r²SCAN predicts that a neutral vacant oxygen site (Va(O)) in Bi2Mg4O9 (P-3c1) (site 12g at 0.03 0.37 0.92, O-rich) has an E_f (unrelaxed) of 3.30 eV and a change in net magnetic moment of 0.0 Bohr magnetons. r²SCAN gives a neutral vacant selenium site (Va(Se)) in chalcopyrite CuBSe2 (Se-rich) an E_f (unrelaxed) of 4.47 eV and a change in net magnetic moment of 0.0 Bohr magnetons. r²SCAN gives a neutral Sr vacancy in 6H-SrIrO3 (C2/c) (site 8f at 0.02 0.33 0.6, Sr-rich) an E_f (unrelaxed) of 7.18 eV and a change in net magnetic moment of 2.2 Bohr magnetons. r²SCAN predicts that a neutral vacant scandium site (Va(Sc)) in Sc5AsS4 (Immm) (site 4i at 0 0 0.2, Sc-rich) has an E_f (unrelaxed) of 1.00 eV and a change in net magnetic moment of 0.0 Bohr magnetons. r²SCAN gives a neutral vacant copper site (Va(Cu)) in BiCuOTe (P4/nmm) (Cu-rich) an E_f (unrelaxed) of -0.16 eV. r²SCAN gives a neutral vacant copper site (Va(Cu)) in Cu2ZrSn (P63/mmc) (Cu-rich) an E_f (unrelaxed) of 0.44 eV and a change in net magnetic moment of 0.0 Bohr magnetons. r²SCAN predicts that a neutral vacant barium site (Va(Ba)) in Ba2CaPd3O6 (Fmmm) (site 8f at 0.25 0.25 0.25, Ba-rich) has an E_f (unrelaxed) of 8.08 eV and a change in net magnetic moment of 2 Bohr magnetons. r²SCAN predicts that a neutral vacant carbon site (Va(C)) in B6C (R-3m) (C-rich) has an E_f (unrelaxed) of 1.82 eV. r²SCAN predicts that a neutral Mg vacancy in Mg4TiN4 (P-1) (site 2i at 0.25 0.74 0.5, Mg-rich) has an E_f (unrelaxed) of 6.47 eV and a change in net magnetic moment of 0.0 Bohr magnetons. r²SCAN gives a neutral Pb vacancy in Pb2ZrTiO6 (P4mm) (Pb-rich) an E_f (unrelaxed) of 5.60 eV and a change in net magnetic moment of 0.0 Bohr magnetons. r²SCAN gives a neutral vacant zirconium site (Va(Zr)) in kappa-phase Zr9Mo4Fe (site 12k at 0.2 0.4 0.06, Zr-rich) (remark: ends as Fe on Zr's site beside a vacancy of Fe) an E_f (unrelaxed) of 3.79 eV and a change in net magnetic moment of 1.3 Bohr magnetons. r²SCAN predicts that a neutral vacant platinum site (Va(Pt)) in Pt2In3 (P-3m1) (Pt-rich) has an E_f (unrelaxed) of 1.67 eV and a change in net magnetic moment of 0.0 Bohr magnetons. r²SCAN+rVV10 predicts that a neutral Al vacancy in ZnAl2Te4 (I-4) (site 2c at 0 0.5 0.25, Al-rich) has an E_f (unrelaxed) of 3.82 eV and a change in net magnetic moment of 1 Bohr magnetons. r²SCAN predicts that a neutral Sc vacancy in Sc2GeO5 (C2/c) (site 8f at 0.15 0.35 0.94, Sc-rich) has an E_f (unrelaxed) of 15.81 eV and a change in net magnetic moment of 1 Bohr magnetons. r²SCAN gives a neutral vacant fluorine site (Va(F)) in CsHIF7 (P-1) (site 2i at 0.47 0.31 0.66, F-rich) an E_f (unrelaxed) of 3.59 eV and a change in net magnetic moment of 1 Bohr magnetons. r²SCAN gives a neutral O vacancy in kyanite (Al2SiO5) (P-1) (site 2i at 0.03 0.29 0.05, O-rich) an E_f (unrelaxed) of 6.91 eV and a change in net magnetic moment of 0.0 Bohr magnetons. r²SCAN predicts that a neutral vacant oxygen site (Va(O)) in In4Sn3O12 (P1) (site 1a at 0.3 0.76 0.55, O-rich) has an E_f (unrelaxed) of 4.29 eV and a change in net magnetic moment of 0.0 Bohr magnetons. r²SCAN gives a neutral vacant iron site (Va(Fe)) in Li3FeN2 (Ibam) (Fe-rich) (remark: ends as Li on Fe's site beside a vacancy of Li) an E_f (unrelaxed) of 4.76 eV and a change in net magnetic moment of 2 Bohr magnetons. r²SCAN gives a neutral O vacancy in HfO2 (P42/nmc) (O-rich) an E_f (unrelaxed) of 6.69 eV and a change in net magnetic moment of 0.0 Bohr magnetons. r²SCAN predicts that a neutral vacant phosphorus site (Va(P)) in Pd5AgP (P4/mmm) (P-rich) has an E_f (unrelaxed) of 3.41 eV and a change in net magnetic moment of 0.0 Bohr magnetons. r²SCAN predicts that a neutral vacant manganese site (Va(Mn)) in Mn2VAl (Fm-3m) (Mn-rich) has an E_f (unrelaxed) of 2.07 eV and a change in net magnetic moment of -4.2 Bohr magnetons. r²SCAN predicts that a neutral vacant phosphorus site (Va(P)) in YPS (Pnma) (P-rich) has an E_f (unrelaxed) of 1.79 eV. r²SCAN predicts that a neutral Zr vacancy in rock-salt ZrC (Fm-3m) (Zr-rich) has an E_f (unrelaxed) of 10.42 eV and a change in net magnetic moment of 0.0 Bohr magnetons. r²SCAN predicts that a neutral vacant fluorine site (Va(F)) in apatite-type Sr5V3O12F (F-rich) has an E_f (unrelaxed) of 6.67 eV and a change in net magnetic moment of 1 Bohr magnetons. r²SCAN predicts that a neutral vacant silicon site (Va(Si)) in FeAl3Si2 (Pbcn) (Si-rich) (remark: ends as Al on Si's site beside a vacancy of Al) has an E_f (unrelaxed) of 2.34 eV and a change in net magnetic moment of 0.0 Bohr magnetons. r²SCAN predicts that a neutral vacant aluminum site (Va(Al)) in Mo3Al8 (C2/m) (site 4i at 0.46 0 0.18, Al-rich) has an E_f (unrelaxed) of 2.95 eV. r²SCAN predicts that a neutral vacant barium site (Va(Ba)) in 6H-perovskite Ba3NdRu2O9 (P63/mmc) (site 4f at 1/3 2/3 0.11, Ba-rich) has an E_f (unrelaxed) of 7.78 eV and a ΔM_tot (excluding 4f moments) of 0.0 Bohr magnetons. r²SCAN predicts that a neutral O vacancy in CaGe2O5 (Pbam) (site 4h at 0.16 0.07 0.5, O-rich) has an E_f (unrelaxed) of 5.15 eV and a change in net magnetic moment of 0.0 Bohr magnetons. r²SCAN predicts that a neutral Ti vacancy in Ti5Si4 (P41212) (site 8b at 0.0 0.85 0.12, Ti-rich) has an E_f (unrelaxed) of 3.40 eV and a change in net magnetic moment of 0.0 Bohr magnetons. r²SCAN predicts that a neutral vacant carbon site (Va(C)) in TmNiC2 (Amm2) (C-rich) has an E_f (unrelaxed) of 2.17 eV and a ΔM_tot (excluding 4f moments) of 0.0 Bohr magnetons. r²SCAN gives a neutral vacant selenium site (Va(Se)) in ordered BeTe0.6Se0.4 (I-4m2) (Se-rich) an E_f (unrelaxed) of 5.48 eV and a change in net magnetic moment of 0.0 Bohr magnetons. r²SCAN predicts that a neutral O vacancy in Bi12TiO20 (I23) (site 24f at 0.01 0.37 0.75, O-rich) has an E_f (unrelaxed) of 3.60 eV and a change in net magnetic moment of 0.0 Bohr magnetons.